{"formula": "baddeleyite-type hafnium oxide", "case": "In_Hf-S_O pair, -1 charge state, on the oxygen site with 3 hafnium neighbors between 2.04 and 2.14 Å", "xc": "r²SCAN", "Bader charge of Hf (one atom 3.1 Å from the defect's centre) [e]": 2.63, "Bader charge of O (one atom 3.2 Å from the defect's centre) [e]": -1.33, "Bader charge of Hf (one atom 3.3 Å from the defect's centre) [e]": 2.55, "Bader charge of O (one atom 3.4 Å from the defect's centre) [e]": -1.35, "Bader charge of O (mean over 2 atoms 3.5 Å from the defect's centre) [e]": -1.35, "Bader charge of O (mean over 2 atoms 3.8 Å from the defect's centre) [e]": -1.30}